DFT results

- gas-phase reaction BH2(OtBu) → BH + tBuOH: transition-state theory on r²SCAN-D4//PBE0-D3(BJ) (remark: not checked against measurements; the saddle lies below the separated products; the program warned about an electronic state) log10 of the high-pressure-limit unimolecular rate constant k∞ in s⁻¹ at 200 °C -38.9, log10 of the high-pressure-limit unimolecular rate constant k∞ in s⁻¹ at 300 °C -29.0, log10 of the high-pressure-limit unimolecular rate constant k∞ in s⁻¹ at 400 °C -22.1
- gas-phase reaction InMe2(OtBu) → InMe2(OH) + Me2C=CH2: transition-state theory on ωB97M(2)//PBE0-D3(BJ) (remark: not checked against measurements) log10 of the high-pressure-limit unimolecular rate constant k∞ in s⁻¹ at 200 °C -14.2, log10 of the high-pressure-limit unimolecular rate constant k∞ in s⁻¹ at 300 °C -9.3, log10 of the high-pressure-limit unimolecular rate constant k∞ in s⁻¹ at 400 °C -5.8
- the gas-phase reaction BiH2(NHtBu) → BiH2(NH2) + Me2C=CH2: transition-state theory on PBE0-D3(BJ) (remark: not checked against measurements) log10 of the high-pressure-limit unimolecular rate constant k∞ in s⁻¹ at 200 °C -12.7, log10 of the high-pressure-limit unimolecular rate constant k∞ in s⁻¹ at 300 °C -8.1, log10 of the high-pressure-limit unimolecular rate constant k∞ in s⁻¹ at 400 °C -4.9
- gas-phase reaction SnH3(NiPr2) → SnH2 + HNiPr2: transition-state theory on ωB97M(2)//PBE0-D3(BJ) (remark: not checked against measurements) log10 of the high-pressure-limit unimolecular rate constant k∞ in s⁻¹ at 200 °C -7.3, log10 of the high-pressure-limit unimolecular rate constant k∞ in s⁻¹ at 300 °C -3.7, log10 of the high-pressure-limit unimolecular rate constant k∞ in s⁻¹ at 400 °C -1.1
- the gas-phase reaction TaH(OMe)4 → Ta(OMe)3 + MeOH: transition-state theory on ωB97M(2)//PBE0-D3(BJ) (remark: not checked against measurements; the saddle lies below the separated products) log10 of the high-pressure-limit unimolecular rate constant k∞ in s⁻¹ at 200 °C -12.1, log10 of the high-pressure-limit unimolecular rate constant k∞ in s⁻¹ at 300 °C -7.6, log10 of the high-pressure-limit unimolecular rate constant k∞ in s⁻¹ at 400 °C -4.4
- gas-phase reaction WO(OiPr)4 → W(O)H(OiPr)3 + Me2CO: transition-state theory on PBE0-D3(BJ) (remark: not checked against measurements) log10 of the high-pressure-limit unimolecular rate constant k∞ in s⁻¹ at 200 °C -7.2, log10 of the high-pressure-limit unimolecular rate constant k∞ in s⁻¹ at 300 °C -3.6, log10 of the high-pressure-limit unimolecular rate constant k∞ in s⁻¹ at 400 °C -1.0
- the gas-phase reaction WO2(OiPr)2 → WO2(OH)(OiPr) + propene: transition-state theory on CCSD(T)//PBE0-D3(BJ) (remark: not checked against measurements) log10 of the high-pressure-limit unimolecular rate constant k∞ in s⁻¹ at 200 °C -10.3, log10 of the high-pressure-limit unimolecular rate constant k∞ in s⁻¹ at 300 °C -6.0, log10 of the high-pressure-limit unimolecular rate constant k∞ in s⁻¹ at 400 °C -3.0
- gas-phase reaction SbH2(NEtMe) → SbH3 + MeN=CHMe: transition-state theory on ωB97M-V//PBE0-D3(BJ) (remark: not checked against measurements) log10 of the high-pressure-limit unimolecular rate constant k∞ in s⁻¹ at 200 °C -15.8, log10 of the high-pressure-limit unimolecular rate constant k∞ in s⁻¹ at 300 °C -10.6, log10 of the high-pressure-limit unimolecular rate constant k∞ in s⁻¹ at 400 °C -7.0
- gas-phase reaction Hf(NMe2)3(OMe) → HfH(NMe2)3 + HCHO: transition-state theory on CCSD(T)//PBE0-D3(BJ) (remark: not checked against measurements; the saddle lies below the separated products) log10 of the high-pressure-limit unimolecular rate constant k∞ in s⁻¹ at 200 °C -14.2, log10 of the high-pressure-limit unimolecular rate constant k∞ in s⁻¹ at 300 °C -9.4, log10 of the high-pressure-limit unimolecular rate constant k∞ in s⁻¹ at 400 °C -5.9
- gas-phase reaction Hf(NMe2)3(NiPr2) → Hf(NHiPr)(NMe2)3 + propene: transition-state theory on PBE0-D3(BJ) (remark: not checked against measurements) log10 of the high-pressure-limit unimolecular rate constant k∞ in s⁻¹ at 200 °C -17.6, log10 of the high-pressure-limit unimolecular rate constant k∞ in s⁻¹ at 300 °C -12.2, log10 of the high-pressure-limit unimolecular rate constant k∞ in s⁻¹ at 400 °C -8.5
- the gas-phase reaction Si(iPr)4 → SiH(iPr)3 + propene: transition-state theory on ωB97M(2)//PBE0-D3(BJ) (remark: not checked against measurements) log10 of the high-pressure-limit unimolecular rate constant k∞ in s⁻¹ at 200 °C -27.2, log10 of the high-pressure-limit unimolecular rate constant k∞ in s⁻¹ at 300 °C -20.1, log10 of the high-pressure-limit unimolecular rate constant k∞ in s⁻¹ at 400 °C -15.0
- the gas-phase reaction ZnMe(NEtMe) → ZnMe(NHMe) + C2H4: transition-state theory on ωB97M-V//PBE0-D3(BJ) (remark: not checked against measurements) log10 of the high-pressure-limit unimolecular rate constant k∞ in s⁻¹ at 200 °C -16.3, log10 of the high-pressure-limit unimolecular rate constant k∞ in s⁻¹ at 300 °C -11.1, log10 of the high-pressure-limit unimolecular rate constant k∞ in s⁻¹ at 400 °C -7.4
- the gas-phase reaction Zr(NEtMe)(OMe)3 → Zr(NHMe)(OMe)3 + C2H4: transition-state theory on CCSD(T)//PBE0-D3(BJ) (remark: not checked against measurements) log10 of the high-pressure-limit unimolecular rate constant k∞ in s⁻¹ at 200 °C -17.0, log10 of the high-pressure-limit unimolecular rate constant k∞ in s⁻¹ at 300 °C -11.6, log10 of the high-pressure-limit unimolecular rate constant k∞ in s⁻¹ at 400 °C -7.7
- the gas-phase reaction B(NEtMe)3 → B(NHMe)(NEtMe)2 + C2H4: transition-state theory on r²SCAN-D4//PBE0-D3(BJ) (remark: not checked against measurements) log10 of the high-pressure-limit unimolecular rate constant k∞ in s⁻¹ at 200 °C -17.8, log10 of the high-pressure-limit unimolecular rate constant k∞ in s⁻¹ at 300 °C -12.3, log10 of the high-pressure-limit unimolecular rate constant k∞ in s⁻¹ at 400 °C -8.4
- gas-phase reaction Ti(OMe)3(OEt) → TiH(OMe)3 + MeCHO: transition-state theory on PBE0-D3(BJ) (remark: not checked against measurements; the saddle lies below the separated products) log10 of the high-pressure-limit unimolecular rate constant k∞ in s⁻¹ at 200 °C -10.6, log10 of the high-pressure-limit unimolecular rate constant k∞ in s⁻¹ at 300 °C -6.4, log10 of the high-pressure-limit unimolecular rate constant k∞ in s⁻¹ at 400 °C -3.3
- gas-phase reaction Zr(iBu)(NMe2)3 → ZrH(NMe2)3 + Me2C=CH2: transition-state theory on PBE0-D3(BJ) (remark: not checked against measurements) log10 of the high-pressure-limit unimolecular rate constant k∞ in s⁻¹ at 200 °C -0.6, log10 of the high-pressure-limit unimolecular rate constant k∞ in s⁻¹ at 300 °C 1.8, log10 of the high-pressure-limit unimolecular rate constant k∞ in s⁻¹ at 400 °C 3.5
- the gas-phase reaction PH2(NHMe) → PH + MeNH2: transition-state theory on PBE0-D3(BJ) (remark: not checked against measurements; the products need a change of spin) log10 of the high-pressure-limit unimolecular rate constant k∞ in s⁻¹ at 200 °C -11.6, log10 of the high-pressure-limit unimolecular rate constant k∞ in s⁻¹ at 300 °C -7.3, log10 of the high-pressure-limit unimolecular rate constant k∞ in s⁻¹ at 400 °C -4.2
- gas-phase reaction Nb(OiPr)5 → NbH(OiPr)4 + Me2CO: transition-state theory on ωB97M-V//PBE0-D3(BJ) (remark: not checked against measurements; the saddle lies below the separated products) log10 of the high-pressure-limit unimolecular rate constant k∞ in s⁻¹ at 200 °C -3.9, log10 of the high-pressure-limit unimolecular rate constant k∞ in s⁻¹ at 300 °C -1.0, log10 of the high-pressure-limit unimolecular rate constant k∞ in s⁻¹ at 400 °C 1.1
- the gas-phase reaction SiH3(OiPr) → SiH4 + Me2CO: transition-state theory on CCSD(T)//PBE0-D3(BJ) (remark: not checked against measurements) log10 of the high-pressure-limit unimolecular rate constant k∞ in s⁻¹ at 200 °C -19.5, log10 of the high-pressure-limit unimolecular rate constant k∞ in s⁻¹ at 300 °C -13.9, log10 of the high-pressure-limit unimolecular rate constant k∞ in s⁻¹ at 400 °C -9.9
- the gas-phase reaction Zr(NMe2)3(OiPr) → Zr(NMe2)3(OH) + propene: transition-state theory on r²SCAN-D4//PBE0-D3(BJ) (remark: not checked against measurements) log10 of the high-pressure-limit unimolecular rate constant k∞ in s⁻¹ at 200 °C -14.3, log10 of the high-pressure-limit unimolecular rate constant k∞ in s⁻¹ at 300 °C -9.5, log10 of the high-pressure-limit unimolecular rate constant k∞ in s⁻¹ at 400 °C -6.0
- the gas-phase reaction InEt2(hmds) → InHEt(hmds) + C2H4, hmds: bis(trimethylsilyl)amido: transition-state theory on ωB97M-V//PBE0-D3(BJ) (remark: not checked against measurements) log10 of the high-pressure-limit unimolecular rate constant k∞ in s⁻¹ at 200 °C -7.2, log10 of the high-pressure-limit unimolecular rate constant k∞ in s⁻¹ at 300 °C -3.7, log10 of the high-pressure-limit unimolecular rate constant k∞ in s⁻¹ at 400 °C -1.2
- the gas-phase reaction BMe2(OMe) → BHMe2 + HCHO: transition-state theory on CCSD(T)//PBE0-D3(BJ) (remark: not checked against measurements) log10 of the high-pressure-limit unimolecular rate constant k∞ in s⁻¹ at 200 °C -14.7, log10 of the high-pressure-limit unimolecular rate constant k∞ in s⁻¹ at 300 °C -9.8, log10 of the high-pressure-limit unimolecular rate constant k∞ in s⁻¹ at 400 °C -6.4
- gas-phase reaction SiH3(hmds) → SiH2 + SiMe3(NHSiMe3), hmds: bis(trimethylsilyl)amido: transition-state theory on r²SCAN-D4//PBE0-D3(BJ) (remark: not checked against measurements; the saddle lies below the separated products) log10 of the high-pressure-limit unimolecular rate constant k∞ in s⁻¹ at 200 °C -17.4, log10 of the high-pressure-limit unimolecular rate constant k∞ in s⁻¹ at 300 °C -12.0, log10 of the high-pressure-limit unimolecular rate constant k∞ in s⁻¹ at 400 °C -8.2
- the gas-phase reaction TeHEt → TeH2 + C2H4: transition-state theory on ωB97M(2)//PBE0-D3(BJ) (remark: not checked against measurements) log10 of the high-pressure-limit unimolecular rate constant k∞ in s⁻¹ at 200 °C -10.8, log10 of the high-pressure-limit unimolecular rate constant k∞ in s⁻¹ at 300 °C -6.4, log10 of the high-pressure-limit unimolecular rate constant k∞ in s⁻¹ at 400 °C -3.3
- the gas-phase reaction SnH3(SiH3) → SnH2 + SiH4: transition-state theory on ωB97M-V//PBE0-D3(BJ) (remark: not checked against measurements) log10 of the high-pressure-limit unimolecular rate constant k∞ in s⁻¹ at 200 °C -2.7, log10 of the high-pressure-limit unimolecular rate constant k∞ in s⁻¹ at 300 °C 0.1, log10 of the high-pressure-limit unimolecular rate constant k∞ in s⁻¹ at 400 °C 2.0
- gas-phase reaction ZnCl(NHEt) → ZnCl(NH2) + C2H4: transition-state theory on PBE0-D3(BJ) (remark: not checked against measurements) log10 of the high-pressure-limit unimolecular rate constant k∞ in s⁻¹ at 200 °C -15.6, log10 of the high-pressure-limit unimolecular rate constant k∞ in s⁻¹ at 300 °C -10.5, log10 of the high-pressure-limit unimolecular rate constant k∞ in s⁻¹ at 400 °C -7.0
- gas-phase reaction Ta(NtBu)H(NEtMe)2 → Ta(NtBu)(NEtMe) + HNEtMe: transition-state theory on PBE0-D3(BJ) (remark: not checked against measurements; the saddle lies below the separated products) log10 of the high-pressure-limit unimolecular rate constant k∞ in s⁻¹ at 200 °C -17.6, log10 of the high-pressure-limit unimolecular rate constant k∞ in s⁻¹ at 300 °C -11.1, log10 of the high-pressure-limit unimolecular rate constant k∞ in s⁻¹ at 400 °C -6.6
- gas-phase reaction SnH3Et → SnH4 + C2H4: transition-state theory on PBE0-D3(BJ) (remark: not checked against measurements) log10 of the high-pressure-limit unimolecular rate constant k∞ in s⁻¹ at 200 °C -25.0, log10 of the high-pressure-limit unimolecular rate constant k∞ in s⁻¹ at 300 °C -18.3, log10 of the high-pressure-limit unimolecular rate constant k∞ in s⁻¹ at 400 °C -13.6
- gas-phase reaction InH2(iBu) → InH3 + Me2C=CH2: transition-state theory on CCSD(T)//PBE0-D3(BJ) (remark: not checked against measurements) log10 of the high-pressure-limit unimolecular rate constant k∞ in s⁻¹ at 200 °C -1.7, log10 of the high-pressure-limit unimolecular rate constant k∞ in s⁻¹ at 300 °C 0.9, log10 of the high-pressure-limit unimolecular rate constant k∞ in s⁻¹ at 400 °C 2.7
- gas-phase reaction Sn(NMe2)4 → SnH(NMe2)3 + MeN=CH2: transition-state theory on PBE0-D3(BJ) (remark: not checked against measurements) log10 of the high-pressure-limit unimolecular rate constant k∞ in s⁻¹ at 200 °C -11.1, log10 of the high-pressure-limit unimolecular rate constant k∞ in s⁻¹ at 300 °C -6.7, log10 of the high-pressure-limit unimolecular rate constant k∞ in s⁻¹ at 400 °C -3.6
- gas-phase reaction ZnMe(OMe) → ZnHMe + HCHO: transition-state theory on ωB97M-V//PBE0-D3(BJ) (remark: not checked against measurements) log10 of the high-pressure-limit unimolecular rate constant k∞ in s⁻¹ at 200 °C -4.7, log10 of the high-pressure-limit unimolecular rate constant k∞ in s⁻¹ at 300 °C -1.6, log10 of the high-pressure-limit unimolecular rate constant k∞ in s⁻¹ at 400 °C 0.6
- gas-phase reaction Cu(NEt2) → Cu(NHEt) + C2H4: transition-state theory on r²SCAN-D4//PBE0-D3(BJ) (remark: not checked against measurements; the program warned about an electronic state) log10 of the high-pressure-limit unimolecular rate constant k∞ in s⁻¹ at 200 °C -9.1, log10 of the high-pressure-limit unimolecular rate constant k∞ in s⁻¹ at 300 °C -5.1, log10 of the high-pressure-limit unimolecular rate constant k∞ in s⁻¹ at 400 °C -2.3